Computed values

Compound  Symmetry  Case  Method  Calculated electronic band gap [eV]
PbZnS₂  P-6m2  -  WC  0.83
rhombohedral CsGeBr3  R3m  +0.75% shear strain between [0001] and [11-20]  HSE06@PBE  0.96